Calculated properties

Q: What does r2SCAN+rVV10 give for polar orthorhombic HfO2 (space group 29) with cation-site Mg at 6.25% and compensating O vacancies on 3.12% of the O sublattice ((001) growth plane, -2% biaxial strain, disorder represented by a single quasi-random Hf30Mg2O62 supercell)?
A: The average Bader charge per Mg atom is 1.76 e, the average Bader charge per Hf atom is 2.72 e and the average Bader charge per O atom is -1.37 e.

Q: What does transition-state theory with Eckart tunneling on PW6B95-D3(BJ)//ωB97X-D3(BJ) give for the gas-phase ligand exchange Ta((CH3)3CN)(N(CH3)2)3 + SiH2Cl2 → TaH((CH3)3CN)(N(CH3)2)2 + SiHCl2N(CH3)2 (remark: not checked against measurements)?
A: The log10 of the high-pressure-limit rate constant (cm³ molecule⁻¹ s⁻¹) at 100 °C is -18.8, the log10 of the high-pressure-limit rate constant (cm³ molecule⁻¹ s⁻¹) at 200 °C is -18.2, the log10 of the high-pressure-limit rate constant (cm³ molecule⁻¹ s⁻¹) at 300 °C is -17.8 and the log10 of the high-pressure-limit rate constant (cm³ molecule⁻¹ s⁻¹) at 400 °C is -17.5.

Task: estimate the DFT (r2SCAN) result for the vacancy–vacancy complex (VC–VSi) in 4H-silicon carbide (most favourable atomic arrangement for each defect charge) (remark: not checked against measurements).
Answer: ΔV_rel (q = -1, EF = EV) -0.3 Å3, relaxation volume at charge -1, Fermi level at the bottom of the conduction band -0.7 Å3, slope of defect formation energy vs. (001) biaxial tensile strain, charge state -1, Fermi level at VBM 83 meV/%, strain derivative of the defect formation energy for uniaxial stress along [100] (tensile strain positive), charge state -1, EF at the VBM, minimum over defect orientations -15 meV/% and maximum strain derivative of the defect formation energy over orientations, uniaxial tension along [100], charge state -1, Fermi level at the VBM 58 meV/%

Task: estimate the hybrid DFT (HSE06) result for the Ga–vacancy complex (GaGe–VGe) in diamond-cubic germanium (at the measured lattice, charge -2, spin 1/2, about Cs symmetry, nucleus: Ge with 3 Ge at 2.49 to 2.52 Å, with the most spin, mean of 2 alike) (remark: probably depends on the cell's size; sensitive to the k-mesh).
Answer: site spin magnetisation (Voronoi-cell integration) 0.172 electrons, PAW-sphere s spin population of the atom 0.044 electrons and PAW-sphere p spin population of the atom 0.069 electrons

Q: What does collision-limit rate theory on ωB97M-V//ωB97X-D3(BJ) give for the gas-phase ligand-exchange reaction Sn(C2H5)Cl + Zn(C2H5)2 → Sn(C2H5)2 + Zn(C2H5)Cl (remark: not checked against measurements; no saddle was found, and the real rate may be far lower)?
A: The upper bound on log₁₀(k∞/k_coll) at 100 °C is -0.6, the upper bound on log₁₀(k∞/k_coll) at 200 °C is -0.7, the upper bound on log₁₀(k∞/k_coll) at 300 °C is -0.7 and the upper bound on log₁₀(k∞/k_coll) at 400 °C is -0.7.

Q: What does DFT (r2SCAN) give for interstitial H in α-quartz GeO2 (space group P3121) (net spin 0 μB at charge +1 and 1 μB at charge 0) (remark: one charge is never the lowest (negative U); such values missed their lab check)?
A: The energy released on relaxing charge state +1 from the equilibrium geometry of charge state 0 to its own is 2.19 eV, the Huang–Rhys factor in charge state +1, starting from the geometry of charge state 0 is 86, the effective phonon frequency ħΩ for charge state +1 in the +1/0 configuration coordinate diagram is 23 meV, the effective phonon frequency ħΩ for charge state 0 in the +1/0 configuration coordinate diagram is 20 meV and the emission FWHM at 0 K for hole capture in charge state 0 is 0.57 eV.

Q: What does r2SCAN ΔSCF give for Mg on Ga's site next to Sn on Ga's site in zinc-blende GaAs (space group F-43m) (charge 0, atom: Mg with 4 As at 2.53 to 2.55 Å, part of the defect) (remark: such values missed their lab check, which had only other elements; one k-point can split like atoms by about 0.3 eV; the frozen core may make Mg's shifts 10 to 20% too large)?
A: The Mg 2p core-level shift with respect to Mg_Ga in the -1 charge state is 0.27 eV, the Mg 2p initial-state CLS vs. Mg_Ga (q = -1) is 0.27 eV and the final-state relaxation contribution to the Mg 2p BE shift (reference: Mg on the Ga sublattice at charge -1) is 0.00 eV.

Task: estimate the DFT-PBEsol result for iridium dioxide (space group P4_2/mnm) (rutile-type structure, shear on (001) along [010], other stresses relaxed).
Answer: shear stress based on instantaneous area at a shear strain γ of 1.4% 1.57 GPa, shear stress based on instantaneous area at a shear strain γ of 3.5% 3.94 GPa, shear stress based on instantaneous area at a shear strain γ of 7% 7.87 GPa, shear stress based on instantaneous area at a shear strain γ of 10.5% 11.8 GPa, shear stress based on instantaneous area at a shear strain γ of 14% 15.8 GPa and shear stress based on instantaneous area at a shear strain γ of 17.5% 19.7 GPa

Q: What does r2SCAN-D4//ωB97X-D3(BJ) give for gaseous Fe(CO)3(NCMe) (name: (acetonitrile)tricarbonyliron) (remark: not checked against measurements; the double hybrid and the other functionals disagree)?
A: The VDE of the anion after isomerisation is 2.54 eV.

Task: estimate the r2SCAN-D4//ωB97X-D3(BJ) result for the gas-phase abstraction Rh(EtCp)(CO)2 + O → Rh(cyclo[C(CH2CH2)CHCHCHCH])(CO)2 + OH (remark: the same calculation in ωB97M-V missed its lab check on transition metals' reaction enthalpies).
Answer: ΔH_rxn at 298 K -32.4 kJ/mol

Task: estimate the DFT (r2SCAN) result for an In atom (bonded to 5 O; 3.57 Å from the defect) at interstitial H (charge -1; as a hydroxyl; nearest metals In at 2.6 Å, In at 2.6 Å, In at 2.7 Å, In at 2.8 Å and In at 3.1 Å) in amorphous In-Ga-Zn-O (In:Ga:Zn = 10:1:1) (remark: not checked against measurements; a learned potential made the glass; it may ionize in a larger cell; metals trap two of the electrons, and in HSE06 such forms are almost never as stable as charge +1; without the cell's charged background, about 0.2 eV higher per unit of positive charge; with the core hole its sign may differ).
Answer: initial-state In 1s binding energy relative to the average for indium in the defect-free film 0.47 eV and initial-state In 1s core-level binding energy shift relative to the same atom in the defect-free structure -0.18 eV

Task: estimate the optB88-vdW//rev-vdW-DF2 result for CO adsorbed on Rh(100) (remark: the same calculation in rev-vdW-DF2 missed its lab check on binding energies).
Answer: Gibbs free energy change on adsorption (harmonic) at 200 °C and 10 Pa -0.91 eV, Gibbs free energy change on adsorption (harmonic) at 300 °C and 10 Pa -0.68 eV and Gibbs free energy change on adsorption (harmonic) at 400 °C and 10 Pa -0.45 eV

Q: What does DFT (LDA) give for a (111) superlattice of perovskite CaTiO3 and CaZrO3 (2 and 2 cation planes in turn, stress-free, space group Pc, pseudocubic axes a ≤ b ≤ c) (remark: not checked against measurements)?
A: The average Ti polar off-centering along a is 0.020 Å, the average Ti polar off-centering along b is 0.007 Å, the mean polar displacement Δ_Ti along c is 0.007 Å and the point-charge polarization with formal ionic charges is 0.6 μC/cm2.

Task: estimate the RPBE on rescaled rev-vdW-DF2 geometries result for H migration (inward) at Al3Ti(110) (Al termination) (10.0 H/nm² (7/cell), weakest-bound adatom, surface → subsurface (≤ 2.15 Å deep), most stable site of each, rest on the surface) (remark: not checked against measurements).
Answer: overall electronic energy barrier (w/o ZPVE) 0.46 eV

Task: estimate the HSE06-D3(BJ)//r2SCAN+rVV10 result for the reaction Mg(PF3)2* + 2 Cl* → Mg vacancy + MgCl2(PF3)2(g) at a top Mg atom (originally bonded to 5 Cl) on MgCl2(10-14) (1.56 nm² cell) (remark: not checked against measurements; a state may be metastable).
Answer: ΔE_des of the etch product 2.66 eV

Q: What does DFT (r2SCAN) give for Ga on In's site next to N on O's site in bixbyite In2O3 (space group Ia-3) (in its lowest form at each charge) (remark: the supercell may bias an open shell's anisotropy; not checked against measurements)?
A: The lowest principal value of the force dipole tensor at defect charge q = 0 (positive when it dilates the crystal) is -8.1 eV, the intermediate principal elastic dipole component, charge 0 (sign convention: positive = expansive) is -6.8 eV and the largest principal value of the elastic dipole tensor in charge state 0 (positive for lattice expansion) is -4.1 eV.

Task: estimate the r2SCAN on r2SCAN+rVV10 geometries result for a Si atom (in C8H21N2Si; bonded to H and 2 N, and to O of the surface) of reacted SiH2(NHtBu)2 (split into C8H21N2Si (on Cu and O) and OH (with O from the slab, with no bond to the surface)) on clean Cu2O(111) (areal coverage of 0.81 per square nanometer) (remark: another termination may be more stable; the surface is metastable, as it has a lower form; includes a rearrangement of the slab; other products may be lower).
Answer: Q_Bader of Si (ground state) 3.01 e, QTAIM charge of Si in the presence of the core hole, including the hole's charge 2.79 e and increase in the adsorbate's Bader electron population with the core hole (an overestimate of the charge transfer) 0.35

Q: What does hybrid DFT (HSE06) give for the N–N complex (NO–NO) in rutile stannic oxide (space group P4_2/mnm) (charge +2, spin 1, about C1 symmetry, nucleus: Sn with 4 O at 1.94 to 2.08 Å and 2 N at 2.12 to 2.41 Å, 2.12 Å from the atom with the most spin) (remark: the isotropic part lacks core polarization)?
A: The A(¹¹⁹Sn) principal value (smallest in magnitude) is -89.7 MHz, the intermediate-magnitude principal value of the ¹¹⁹Sn hyperfine tensor is -104 MHz and the principal ¹¹⁹Sn hyperfine coupling constant of largest magnitude is -171 MHz.

Q: What does PBEsol on HSE06 geometries give for the Mg–Zn complex (MgAl–ZnAl) in 2H-aluminum nitride (charge 0, spin 1, about Cs symmetry, nucleus: Mg with 4 N at 2.00 to 2.06 Å, part of the defect, 2.06 Å from the atom with the most spin) (remark: the isotropic part lacks core polarization)?
A: The isotropic hyperfine constant a(²⁵Mg) is 1.85 MHz and the ²⁵Mg axial hyperfine parameter b (A∥ = a + 2b) is -0.47 MHz.

Task: estimate the HSE06 ΔSCF on r2SCAN+rVV10 geometries result for a Cl atom (bonded to Mo; accepting an H bond from O; one of 4 alike) of intact adsorbed MoCl5 on silanol-terminated SiO2 (α-cristobalite, (101) face) with 4.9 single ≡Si–OH sites per nm² (areal coverage of 0.61 per square nanometer) (remark: its lab check passed, but had no case like this).
Answer: BE(Cl 2p3/2) relative to E_vac of the surface prior to adsorption (single-line experimental calibration) 204.55 eV

Q: What does r2SCAN+rVV10//rev-vdW-DF2 give for the loss of one I atom from adsorbed CH3CH2I to the Ru(0001) surface, leaving C2H5* and I*, at an oxygen precoverage of 9.8 atoms per nm² (slab cell with a surface area of 1.02 nm²) (remark: the same calculation in rev-vdW-DF2 missed its lab check on clean surfaces' barriers; the layer rearranges into a higher form than its reference, and a lower one may exist; a structure isn't fully relaxed)?
A: The reverse activation barrier from the separately adsorbed products is 1.41 eV.

Task: estimate the G0W0@ωB97X-D3(BJ)//ωB97X-D3(BJ) result for gaseous SnH2(C2H4) (name: (ethylene)dihydridotin).
Answer: BE of occupied level 1 (levels counted from the highest, degeneracies grouped) 8.1 eV

Q: What does DFT (r2SCAN) give for an O atom (bonded to 2 In and 1 Ga; 2.79 Å from the defect) at an O vacancy holding one H (charge -1; as H on metal; the missing O was bonded to 1 In and 2 Ga; nearest metals Ga at 1.6 Å, In at 1.7 Å, Ga at 2.1 Å, In at 3.5 Å and In at 3.6 Å) in amorphous In-Ga-Zn-O (In:Ga:Zn = 4:1:1) (remark: not checked against measurements; a learned potential made the glass; it may ionize in a larger cell; metals trap two of the electrons, and in HSE06 such forms are almost never as stable as charge +1; without the cell's charged background, about 0.2 eV higher per unit of positive charge; with the core hole its sign may differ)?
A: The initial-state O 1s binding energy relative to the average for oxygen in the defect-free film is -0.19 eV and the initial-state O 1s core-level binding energy shift relative to the same atom in the defect-free structure is 0.25 eV.

Task: estimate the transition-state theory with Eckart tunneling on ωB97M-V//ωB97X-D3(BJ) result for the gas-phase oxidative insertion of Ir(Me-amd)(CO) into CH3OH to form IrH(Me-amd)(CH3O)(CO) (Me-amd: N,N'-dimethylacetamidinate) (remark: this method missed its lab check on rates; overstated, as the saddle lies below the reactants; may be far slower at low pressure).
Answer: log10 of the high-pressure-limit rate constant (cm³ molecule⁻¹ s⁻¹) at 100 °C -10.0, log10 of the high-pressure-limit rate constant (cm³ molecule⁻¹ s⁻¹) at 200 °C -11.0, log10 of the high-pressure-limit rate constant (cm³ molecule⁻¹ s⁻¹) at 300 °C -11.6 and log10 of the high-pressure-limit rate constant (cm³ molecule⁻¹ s⁻¹) at 400 °C -12.1

Q: What does HSE06 on r2SCAN+rVV10 geometries give for wurtzite GaN with Ca on 8.33% of the cation sites and Hf on 8.33% of the cation sites ((0001) film at 0% biaxial strain, one quasi-random Ga40Ca4Hf4N48 cell, lowest unconstrained path found for polarization reversal in 48 formula units) (remark: not checked against measurements)?
A: The ferroelectric switching barrier is 87.4 meV per formula unit.

Task: estimate the r2SCAN molecular dynamics result for the recoil ejection of H from the surface of H-passivated Si(111) (initially one H per top-layer Si) with HCl added at a coverage of 0.9 nm⁻² (3.593 eV H recoil perpendicular to and away from the surface, outermost site, 1 H–Si surface bond, cell area 1.15 nm², 0 K, one run).
Answer: maximum restoring force on the H atom 2.92 eV/Å, upward shift of the hydrogen atom where the force is largest 0.53 Å, θ_exit (from the surface normal, as the H comes clear) 0 deg, surface-parallel component of the H kinetic energy at escape 0.00 eV, slab kinetic energy as the H atom clears the surface 0.03 eV and largest displacement of any substrate atom when the hydrogen atom breaks free of the surface 0.06 Å

Task: estimate the r2SCAN on r2SCAN+rVV10 geometries result for the reaction Zn-O + H2 → Zn-H + H-O of one molecule with one Zn-O bond in amorphous ZnSnO3 (at one 2.07 Å bond picked for a low transition state, with the attacked Zn bonded to 4 O, and the leaving O to 3 Zn and 1 Sn at angles of 97°, 111° and 125° to the bond) (remark: barely checked against measurements; a learned potential made the glass; probably about 0.2 eV too low, to judge by coupled cluster on molecules; the search is unsure in glasses with a metal; reducing the cations instead may be far more favourable; includes a lasting rearrangement of the glass).
Answer: ETS (vs. free gas + empty glass) 0.89 eV

Task: estimate the LAK on r2SCAN geometries result for a Zn atom (bonded to 4 O; 3.23 Å from the defect) at an O vacancy (charge 0; the missing O was bonded to 1 Ga and 2 Zn; nearest metals Ga at 1.5 Å, Zn at 1.5 Å, Zn at 2.2 Å, Zn at 3.2 Å and Zn at 3.6 Å) in amorphous Ga-Zn oxide (Ga:Zn = 1:5) (remark: such values missed their lab check; a learned potential made the glass).
Answer: ⁶⁷Zn quadrupole coupling C_Q (eQV_zz/h) -24.2 MHz

Task: estimate the DFT (LDA) result for In-substituted wurtzite GaN (16.7% cation-site substitution) ((0001)-oriented film at -2% epitaxial strain, biaxial, one Ga40In8N48 special quasirandom structure, uniform switching through the hexagonal layered (h-BN-type) phase) (remark: the same calculation in r2SCAN+rVV10 missed its lab check; real films switch at far lower fields).
Answer: intrinsic switching field from the maximum slope of the energy path, forward 53.1 MV/cm and intrinsic switching field from the maximum slope of the energy path, backward 53.4 MV/cm

Q: What does HSE06 on r2SCAN geometries give for an O atom (bonded to 1 In, 1 Ga and 2 Zn; 2.59 Å from the defect) at an O vacancy with one H 2.4 Å away (charge -1; as H on metal; the missing O was bonded to 1 In, 1 Ga and 2 Zn; the metals nearest to the vacant site are Zn at 1.5 Å, Zn at 1.6 Å, In at 2.0 Å, Ga at 3.0 Å and Ga at 3.6 Å) in amorphous In-Ga-Zn-O (In:Ga:Zn = 1:1:2) (remark: such values missed their lab check; a learned potential made the glass; it may ionize in a larger cell; metals trap two of the electrons, and in HSE06 such forms are almost never as stable as charge +1; includes a lasting rearrangement of the glass)?
A: The nuclear quadrupole coupling constant C_Q of ¹⁷O is 2.61 MHz.

Task: estimate the RPA@PBEsol//r2SCAN+rVV10 result for the reaction HF(g) → HF(surface, split or whole) on diamond(111), with one H on each top C atom, after adsorbing 6.8 HF per nm² (0.88 nm² slab cell) (remark: r2SCAN+rVV10 missed its lab check on metals; a rebuilt layer, which a real surface needn't reach).
Answer: average reaction energy from zero to this coverage 0.19 eV

Q: What does DD-RSH-CAM give for a Sr-for-Ge substitution (SrGe) in cristobalite-like germanium diselenide (space group I-42d)?
A: The nearest-neighbour Sr–Se distance, charge state -2 is 2.90 Å and the displacement of Sr from the lattice site in charge state -2 is 0.06 Å.